Computed values

compound	space group	system	functional	result	observed
MnAg6O2	P-3m1	-	r2SCAN+rVV10	largest atomic moment 2.89 μB; magnetisation 0.00 T; size of the spin polarisation at Fermi level 0.00 %; lead of parallel spins over the best other order -48.7 meV per magnetic atom	-
K3BI6	C2/m	-	DFT (r2SCAN)	volume 47.0 Å³ per atom	-
trigonal Fe5AlH4	P-3m1, #164	double counting: fixed, bands: r2scan, kelvin: 600	r2SCAN+DMFT at 600 K with a fixed double counting, paramagnetic	paramagnet's gap by DMFT 0.0 eV; paramagnet's largest lasting local moment along one axis by DMFT 1.23 μB; largest instantaneous local moment along one axis by DMFT 2.08 μB	-
triclinic MgSc2WTe6	P-1, #2	-	r2SCAN+rVV10	density 6.32 g/cm³; energy above competing phases 54 meV/atom; cohesive energy 4.27 eV/atom; states at Fermi level 0.16 per eV per atom	-
tetragonal BaBe2P2	I4/mmm, #139	-	hybrid DFT (HSE06)	calculated least direct gap 0.93 eV	-
tetragonal NiCoMoS4	P4_122, #91	-	r2SCAN+rVV10	largest atomic moment 0.52 μB; magnetisation 0.00 T; size of the spin polarisation at Fermi level 0.00 %	-
monoclinic Y2Mg4C3Se	P2_1/m, #11	-	DFT (r2SCAN)	volume 19.2 Å³ per atom	-
monoclinic TiGa2Sn2	P2, #3	-	DFT (r2SCAN)	net moment 0.00 μB per atom	-
monoclinic CoF3 (cobalt trifluoride)	C2/m, #12	-	hybrid DFT (HSE06)	calculated least direct gap 4.14 eV; density 3.64 g/cm³; energy above competing phases -163 meV/atom	CoF3 (hexagonal, R-3c): density 3.88 g/cm³
monoclinic SrSnNbN3	P2_1/m, #11	-	DFT (r2SCAN)	energy of formation -0.86 eV per atom	-
orthorhombic BaHfSe3	Pnma, #62	-	an optimally tuned hybrid with spin-orbit coupling	calculated band gap 1.38 eV	-
tetragonal Ba2SiP4	I-42d, #122	-	LAK	net moment 0.00 μB per atom	-
beta-molybdenum diboride	R-3m, #166	-	DFT (r2SCAN)	energy of formation -0.45 eV per atom	MoB2 (hexagonal, P6/mmm): formation enthalpy -96.2 kJ/mol, or -0.332 eV/atom (298 K)
tetragonal Zn2InAsN4	I-4, #82	-	DFT (r2SCAN)	net moment 0.00 μB per atom	-
orthorhombic HfTaN3	Pnma, #62	-	DFT (r2SCAN)	density 12.74 g/cm³; energy above competing phases 87 meV/atom; cohesive energy 7.20 eV/atom; states at Fermi level 0.07 per eV per atom	-
monoclinic AuNbSe4	P2_1/c, #14	nonmagnetic calculation	r2SCAN+rVV10	energy of formation -0.54 eV per atom	-
monoclinic Ca2ZrO3	C2/m, #12	-	DFT (r2SCAN)	energy of formation -3.06 eV per atom	-
rhombohedral MoSiC2	R3m, #160	-	DFT (r2SCAN)	shear modulus 166 GPa; Young's modulus 414 GPa	-
trigonal Ga2N	P3m1, #156	-	DFT (r2SCAN)	density 6.25 g/cm³; energy above competing phases 51 meV/atom; cohesive energy 3.87 eV/atom; states at Fermi level 0.11 per eV per atom	-
trigonal CaMgBe4P4	P-3m1, #164	-	DFT (r2SCAN)	density 2.46 g/cm³; energy above competing phases 3 meV/atom; cohesive energy 3.97 eV/atom	-
orthorhombic Sc4ZrN2	Imm2, #44	-	DFT (r2SCAN)	volume 17.1 Å³ per atom	-
CuZr2N3	Immm	-	DFT (r2SCAN)	energy of formation -1.31 eV per atom	-
GaTi3N4	P3m1	-	DFT (r2SCAN)	energy of formation -1.58 eV per atom	-
cubic Co18Ni8Sn	Im-3m, #229	double counting: fixed, bands: pbesol, kelvin: 600	PBEsol+DMFT at 600 K with a fixed double counting, paramagnetic	paramagnet's gap by DMFT 0.0 eV; mass enhancement by DMFT 3.81; electronic heat capacity coefficient γ by DMFT, per formula unit 1217.6 mJ/(mol K²); paramagnet's largest lasting local moment along one axis by DMFT 1.30 μB; largest instantaneous local moment along one axis by DMFT 1.76 μB	-
trigonal CaAl4As4S	P3m1, #156	-	DFT (r2SCAN)	density 3.47 g/cm³; energy above competing phases 12 meV/atom; cohesive energy 4.07 eV/atom; states at Fermi level 0.02 per eV per atom	-
monoclinic CdZn3As2I2	C2, #5	light: lamp, lifetime: 1, gap: HSE06, bands: semilocal	HSE06, with r2SCAN's spin-orbit correction	calculated band gap in the cell 1.78 eV	-
hexagonal Y2BiCl	P6_3/mmc, #194	-	DFT (r2SCAN)	volume 26.5 Å³ per atom	-
monoclinic RhAs4	P2_1/c, #14	-	r2SCAN+rVV10	calculated band gap 0.00 eV	-
monoclinic MnVSe3F	C2/m, #12	-	r2SCAN+rVV10	energy of formation -1.32 eV per atom	-
tetragonal Mn3Ni14Be8Si3	P4/nmm, #129	-	DFT (r2SCAN)	energy of formation -0.45 eV per atom	-
Ti3RuS6	R-3	-	r2SCAN+rVV10	net moment 0.00 μB per atom	-
monoclinic V3Se5	C2/c, #15	-	r2SCAN+rVV10	density 5.65 g/cm³	-